First-principles data

HSE06 predicts that the (100) surface of monoclinic sodium nickel oxide (10.1 Å thick film) (remark: doubtful: this k-mesh is coarse for a metal) has an ionization potential (IP) of 7.11 eV. PBE gives the (100) surface of Pb3S2Se [Imm2] (8.6 Å film) an ionization potential (IP) of 4.78 eV.